Calculated properties

| Crystal | Space group | Case | Method | Remark | Ionisation energy [eV] |
|---|---|---|---|---|---|
| ZnGeTeO6 | P42nm | (100) surface | DFT-r2SCAN | - | 8.28 |
| pyrochlore terbium titanate | - | (110) slab | DFT-r2SCAN | 4f levels left out | 5.92 |
| Ag2BaGeTe4(100) surface | I-42m | - | DFT-r2SCAN | - | 4.90 |
| BeCd<sub>2</sub>Te<sub>3</sub> | Cmc2<sub>1</sub> | (110) slab | r2SCAN+rVV10 | - | 5.70 |
| NbCu<sub>2</sub>KS<sub>4</sub> | Ama2 | (010) slab | DFT-r2SCAN | - | 4.76 |
| Ga<sub>2</sub>BeSiN<sub>4</sub> | I-42m | (102) slab | DFT-r2SCAN | - | 5.51 |
| GaTeI | Pnnm | (010) slab | r2SCAN+rVV10 | - | 6.01 |
| gamma-magnesium orthogermanate | - | (100) slab | DFT-r2SCAN | - | 7.69 |
| LuGaN2 | Pna21 | (100) surface | DFT-r2SCAN | - | 4.02 |
| CaSb<sub>2</sub>Te<sub>4</sub> | R-3m | (0001) slab | r2SCAN+rVV10 | - | 5.32 |
| GeSeS | I2<sub>1</sub>2<sub>1</sub>2<sub>1</sub> | (110) slab | r2SCAN+rVV10 | - | 6.19 |
| zircon-type scandium(III) phosphate | - | (100) slab | DFT-r2SCAN | - | 7.93 |
| CuPaF6 | R-3 | (0001) surface | r2SCAN+rVV10 | - | 5.26 |
| AlSiCN | Pmc2<sub>1</sub> | (010) slab | r2SCAN+rVV10 | - | 5.80 |
| BaTi<sub>6</sub>O<sub>13</sub> (barium hexatitanate) | P-1 | (100) slab | DFT-r2SCAN | - | 7.38 |
| alpha-manganese(IV) oxide | - | (110) slab | DFT-r2SCAN | - | 7.42 |
| PbCa<sub>2</sub>N<sub>2</sub> | P4<sub>2</sub>/mbc | (001) slab | DFT-r2SCAN | - | 3.80 |
| TbNaP<sub>2</sub>S<sub>6</sub> | P-1 | (011) slab | DFT-r2SCAN | 4f levels left out | 6.04 |
| MgS<sub>2</sub>O<sub>7</sub> (magnesium disulfate) | P2<sub>1</sub>2<sub>1</sub>2<sub>1</sub> | (100) slab | DFT-r2SCAN | - | 8.71 |
| SbAs3Te6 | P21/m | (201) surface | r2SCAN+rVV10 | - | 4.89 |
| V<sub>2</sub>Cu<sub>5</sub>O<sub>10</sub> | P-1 | (001) slab | r2SCAN+U+rVV10 | - | 7.14 |
| Cu<sub>2</sub>Tl<sub>2</sub>GeTe<sub>4</sub> | Ibam | (110) slab | DFT-r2SCAN | - | 4.64 |
| GaZnAgTe<sub>3</sub> | C222 | (011) slab | r2SCAN+rVV10 | - | 5.36 |
| alpha-MnMoO4 | C2/m | (110) surface | r2SCAN+U | - | 5.93 |
| AlGaO<sub>3</sub> | Pna2<sub>1</sub> | (010) slab | DFT-r2SCAN | - | 7.42 |
| M'-gadolinium orthotantalate | - | (010) slab | DFT-r2SCAN | - | 7.64 |
| Nb<sub>3</sub>TiO<sub>6</sub> | R-3 | (10-11) slab | DFT-r2SCAN | - | 4.63 |
| tetradymite (Bi<sub>14</sub>Te<sub>13</sub>S<sub>8</sub>) | - | (0001) slab | r2SCAN+rVV10 | - | 5.53 |
| ErVO4 | I41/a | (001) surface | r2SCAN+rVV10 | 4f levels left out | 7.68 |
| monoclinic hafnium molybdate | C2/c | (110) slab | DFT-r2SCAN | - | 9.23 |
| Ti<sub>3</sub>O<sub>4</sub>F | C2/m | (110) slab | DFT-r2SCAN | - | 3.80 |
| Zn<sub>7</sub>BaO<sub>8</sub> | P3m1 | (11-20) slab | DFT-r2SCAN | - | 5.11 |